When TiGeSb in P4/nmm is calculated with r2SCAN, the interband ε_2 at 0.5 eV is 18, the interband ε_2 at 0.75 eV is 18, the interband ε_2 at 1 eV is 16, the interband ε_2 at 1.25 eV is 15, the interband ε_2 at 1.5 eV is 16 and the interband ε_2 at 2 eV is 25.